compound  symmetry  system  method  remark  result  expt.
W3In  P4/mmm  -  rev-vdW-DF2  -  density of states within about 0.2 eV of the Fermi level 0.543 states/eV per atom  -
SrRhBr6  R-3m  -  BEEF-vdW  -  density of states within about 0.2 eV of the Fermi level 0.920 states/eV per atom; spin polarisation near the Fermi level -72.18 %; largest spin moment on one atom 0.469 μB  -
TaCo6Cu  P4/mmm, no. 123  ε = +3% along [001], all other strain components zero  DFT-PBEsol  -  density of states within about 0.2 eV of the Fermi level 1.086 states/eV per atom; spin polarisation near the Fermi level -84.96 %; largest spin moment on one atom 1.703 μB; uniaxial stress, positive in tension 9.083 GPa  -
HfPdNi2Si4  Pm, no. 6  uniaxially strained by -1.2% along [001]  DFT-PBEsol  -  density of states within about 0.2 eV of the Fermi level 0.417 states/eV per atom; energy relative to the unstrained cell 0.286 meV/atom; uniaxial stress, positive in tension -0.802 GPa  -
Y3NiIn5  P-62m  -  DFT (LDA)  -  density of states within about 0.2 eV of the Fermi level 0.364 states/eV per atom  -
Nb5Ga2C3  R-3m, no. 166  -  DFT-r2SCAN  -  density of states within about 0.2 eV of the Fermi level 0.329 states/eV per atom  -
Sc6C  P-31m  -  DFT-PBEsol  -  density of states within about 0.2 eV of the Fermi level 1.706 states/eV per atom; shear modulus (Hill average) 27.27 GPa; Young's modulus (Hill average) 71.10 GPa; elastic constant C11 113.3 GPa; elastic constant C12 44.55 GPa; elastic constant C13 27.53 GPa  -
HfNbRuNi  P4mm  -  TASK  doubtful  density of states within about 0.2 eV of the Fermi level 0.873 states/eV per atom  -
In2CO  R-3m  +1.6% biaxial strain in the (0001) plane  vdW-DF2  -  density of states within about 0.2 eV of the Fermi level 0.145 states/eV per atom  -
manganese ditelluride  Pnnm, no. 58  -  PBEsol+SOC  -  density of states within about 0.2 eV of the Fermi level 0.364 states/eV per atom; largest spin moment on one atom 1.522 μB; largest orbital moment on one atom, in size 0.031 μB  MnTe2 (cubic, Pa-3): ordered moment 5 μB (for Mn, 4.2 K)
Zr6GaSi  P-6m2  -  HSEsol  -  density of states within about 0.2 eV of the Fermi level 0.427 states/eV per atom  -
AgCuAuSn  Pmmm, no. 47  -  DFT-HSE06  -  density of states within about 0.2 eV of the Fermi level 0.258 states/eV per atom  -